formula & space group & system & theory & result \\
\hline
orthorhombic MgCaSe$_{2}$ & Cmcm, orthorhombic & - & DFT-PBEsol & volume per atom 25 Å³/atom \\
δ-SnAu & - & +2.4% (0001) biaxial strain, out-of-plane dimension fixed & PBEsol+SOC & mean density of states in a window of roughly ±0.2 eV centred on E$_{F}$ 0.352 states/eV per atom; mean Fermi speed 10.87 10⁵ m/s \\
tetragonal ZnCdHg$_{2}$Te$_{4}$ & I$\bar{4}$, tetragonal & - & PET-OMAD-S (machine-learned potential) & elastic constant C$_{44}$ 20.69 GPa; ν$_{VRH}$ 0.349; isotropic aggregate V$_{P}$ 2.976 km/s; transverse acoustic velocity v$_{T}$ in polycrystalline form 1.432 km/s; elastic Debye temperature θ$_{D}$ 149.9 K \\
tetragonal BiBa$_{2}$KO & P4/mmm, tetragonal & constrained to the KBa$_{2}$SbO lattice & DFT-HSE06 & theoretical direct gap E$_{g}$,dir 0.721 eV \\
NaIn2I3 & Immm & - & DFT-PBEsol & volume per atom 38 Å³/atom \\
orthorhombic NbVN$_{2}$ & Pmm2, orthorhombic & - & PET-MAD-S 1.6 (machine-learned potential) & volume per atom 10 Å³/atom \\
orthorhombic ruthenium diboride & - & under biaxial strain of +0.5% in the (010) plane & DFT-HSE06 & mean density of states in a window of roughly ±0.2 eV centred on E$_{F}$ 0.126 states/eV per atom \\
rhombohedral InZnIrBa & R3m, rhombohedral & - & DFT-PBEsol & volume per atom 25 Å³/atom \\